formula & theory & C-C distance in the transition state (breaking bond) [Å] & magnitude of the transition state's imaginary frequency (rigid slab) [cm-1] & net Bader charge on the adsorbate in the transition state [e] & zero-point correction to the forward barrier [eV] \\
\hline
CCCHCCC* dissociation into CHCCC* and C2* on Mo(321) & rev-vdW-DF2 & 1.93 & 394 & -3.60 & -0.13 \\
CH2C(C)CCHCHC(C)CCHO* dissociation into CCHCHC(C)CCHO* and CH2CC* on Ru(0001) & rev-vdW-DF2 & 1.93 & 330 & -1.99 & -0.09 \\